HSE06 predicts that SbAsI6 (space group R3) has a computed minimum direct band gap of 2.57 eV and a computed Eg (with SOC) of 2.17 eV.
HSE06 gives the rubidium cadmium tin sulfide Rb2CdSn2S4 (space group Iba2) a computed minimum direct band gap of 1.78 eV and a computed Eg (with SOC) of 1.77 eV.
r2SCAN+U gives MnSn2O6 (space group P42/mnm) a computed minimum direct band gap of 1.68 eV.
HSE06 gives the ruthenium oxide Ru2O3 (space group R-3c) a computed minimum direct band gap of 1.03 eV, a volumetric mass density of 8.03 g/cm³ and an E_compound − E_competing phases of 81 meV/atom.
r2SCAN+rVV10 predicts that Cs2H2O13Sr3Ti4 (space group Fmm2) has a computed minimum direct band gap of 3.15 eV.
HSE06 gives Cs2CuSbSe4 (space group Fddd) a computed minimum direct band gap of 1.82 eV and a volumetric mass density of 4.30 g/cm³.
PBEsol gives Al2Ca4GaO10Sc (space group P21/c) a computed minimum direct band gap of 2.96 eV.
HSE06 predicts that the gadolinium titanium niobium oxide GdTiNbO6 (space group Pna21) has a computed minimum direct band gap of 4.67 eV.